EAM (force field) run on Ta3Au2 (I4/mmm), (001) surface, 15.2 Å film finished: surface energy = 0.7 J/m2
HSE06 run on PdAuIn2, (110) film, about 12 Å thick, with Sb for the outermost In (remark: doubtful) finished: work function = 4.3 eV